DFT results

Formula & Case & Method & Remark & Result \\
\hline
a-In-Zn-O (cation ratio In:Zn = 1:5) & Zn atom (bonded to 4 O at 1.95 to 2.10 Å), defect-free, quenched sample 6 & r²SCAN with semicore states & such values missed their lab check; a learned potential made the glass; the sign means little, as η is near 1 & electric quadrupole interaction constant C_Q(⁶⁷Zn) 16.5 MHz \\
amorphous Ga-Zn oxide (Ga:Zn = 1:5) & Zn atom (bonded to 4 O; 3.39 Å from the defect) at interstitial H (charge -1; as H on metal; nearest metals Zn at 1.6 Å, Zn at 1.7 Å, Ga at 3.3 Å, Zn at 3.4 Å and Zn at 3.5 Å) & r2SCAN & such values missed their lab check; a learned potential made the glass; usually not the lowest form at this charge; includes a lasting rearrangement of the glass & electric quadrupole interaction constant C_Q(⁶⁷Zn) 17.9 MHz; quadrupole asymmetry parameter η 0.38 \\
a-Ga-Zn-O (cation ratio Ga:Zn = 1:2) & Zn atom (bonded to 4 O; 3.21 Å from the defect) at an O vacancy (charge 0; the missing O was bonded to 1 Ga and 3 Zn; nearest metals Zn at 1.7 Å, Zn at 1.8 Å, Zn at 1.9 Å, Ga at 3.0 Å and Zn at 3.2 Å) & LAK on r²SCAN geometries & such values missed their lab check; a learned potential made the glass; includes a lasting rearrangement of the glass & electric quadrupole interaction constant C_Q(⁶⁷Zn) -32.6 MHz \\
In-Ga-Zn oxide (amorphous, 1:1:2 metal atomic ratio) & Zn atom (bonded to 4 O; 2.40 Å from the defect) at interstitial H (charge +1; as a hydroxyl; nearest metals Zn at 2.4 Å, Zn at 2.4 Å, Zn at 2.5 Å, In at 2.7 Å and Zn at 2.8 Å) & HSE06 on r²SCAN geometries & such values missed their lab check; a learned potential made the glass; includes a lasting rearrangement of the glass & electric quadrupole interaction constant C_Q(⁶⁷Zn) -20.4 MHz \\
amorphous In-Ga-Zn oxide (In:Ga:Zn = 3:1:2) & Zn atom (with a share of the trapped electrons; neighbours O at 1.90, 2.08 and 2.35 Å; nearest metal Ga at 2.42 Å; 2.07 Å from the defect) at an O vacancy holding one H (charge -1; as H on metal; the missing O was bonded to 1 In, 1 Ga and 2 Zn; nearest metals Ga at 2.0 Å, Zn at 2.1 Å, Zn at 2.1 Å, In at 2.5 Å and Ga at 3.3 Å) & r2SCAN & such values missed their lab check; a learned potential made the glass; it may ionize in a larger cell; metals trap two of the electrons, and in HSE06 such forms are almost never as stable as charge +1; the sign means little, as η is near 1 & electric quadrupole interaction constant C_Q(⁶⁷Zn) 32.9 MHz; quadrupole asymmetry parameter η 0.93 \\
amorphous In-Zn oxide (In:Zn = 1:3) & Zn atom (bonded to 4 O; 3.29 Å from the defect) at interstitial H (charge -1; as H on metal; nearest metals Zn at 1.7 Å, Zn at 1.8 Å, Zn at 2.4 Å, Zn at 3.0 Å and Zn at 3.3 Å) & LAK on r²SCAN geometries & such values missed their lab check; a learned potential made the glass; it may ionize in a larger cell; usually not the lowest form at this charge & electric quadrupole interaction constant C_Q(⁶⁷Zn) 24.4 MHz \\
low-density a-InGaZnO$_4$ model with ρ = 4.75 g·cm⁻³ & Zn atom (bonded to 4 O; 3.95 Å from the defect) at an O vacancy with one H 4.3 Å away (charge +1; as H on metal; the missing O was bonded to 2 In and 1 Ga; the metals nearest to the vacant site are Ga at 1.9 Å, In at 2.4 Å, In at 2.9 Å, Zn at 3.3 Å and Zn at 4.0 Å) & r2SCAN & such values missed their lab check; a learned potential made the glass & electric quadrupole interaction constant C_Q(⁶⁷Zn) 18.2 MHz; quadrupole asymmetry parameter η 0.77 \\
a-In-Zn-O (cation ratio In:Zn = 1:2) & Zn atom (bonded to 4 O; 3.87 Å from the defect) at interstitial H (charge -1; as H on metal; nearest metals Zn at 1.7 Å, Zn at 1.7 Å, Zn at 2.6 Å, Zn at 2.7 Å and Zn at 2.9 Å) & HSE06 on r²SCAN geometries & such values missed their lab check; a learned potential made the glass; usually not the lowest form at this charge; includes a lasting rearrangement of the glass & electric quadrupole interaction constant C_Q(⁶⁷Zn) -26.3 MHz \\
a-In-Zn-O (cation ratio In:Zn = 2:1) & Zn atom (bonded to 4 O at 1.93 to 2.07 Å), defect-free, quenched sample 3 & LAK on r²SCAN geometries & such values missed their lab check; a learned potential made the glass & electric quadrupole interaction constant C_Q(⁶⁷Zn) 26.9 MHz \\
In-Ga-Zn oxide (amorphous, 2:1:3 metal atomic ratio) & Zn atom (bonded to 4 O at 1.89 to 2.02 Å), defect-free, quenched sample 7 & r²SCAN with semicore states & such values missed their lab check; a learned potential made the glass & electric quadrupole interaction constant C_Q(⁶⁷Zn) 14.5 MHz \\
In-Ga-Zn oxide (amorphous, 5:1:3 metal atomic ratio) & Zn atom (bonded to 4 O; 3.31 Å from the defect) at an O vacancy holding one H (charge -1; as H on metal; the missing O was bonded to 4 In; nearest metals In at 1.7 Å, In at 1.8 Å, In at 2.2 Å, In at 2.4 Å and Zn at 3.2 Å) & HSE06 on r²SCAN geometries & such values missed their lab check; a learned potential made the glass; it may ionize in a larger cell; metals trap two of the electrons, and in HSE06 such forms are almost never as stable as charge +1 & electric quadrupole interaction constant C_Q(⁶⁷Zn) 14.7 MHz \\
In-Ga-Zn oxide (amorphous, 1:3:6 metal atomic ratio) & Zn atom (neighbours O at 1.92, 1.96, 2.05 and 2.13 Å; nearest metal Zn at 2.59 Å; 3.98 Å from the defect) at interstitial H (charge +1; as a hydroxyl; nearest metals Zn at 2.3 Å, Zn at 2.4 Å, Ga at 2.5 Å, Zn at 2.6 Å and Ga at 2.7 Å) & LAK on r²SCAN geometries & such values missed their lab check; a learned potential made the glass; the sign means little, as η is near 1 & electric quadrupole interaction constant C_Q(⁶⁷Zn) 22.0 MHz; quadrupole asymmetry parameter η 0.94 \\